First-principles data

crystal & space group & system & method & remark & formation energy [eV] \\
\hline
Sb2Se2Te & R3m & neutral Sb vacancy (next to 6 Se), 35-atom cell, from the pure elements & r2SCAN+rVV10 & doubtful: it includes the strain energy of another functional's geometry & 1.76 \\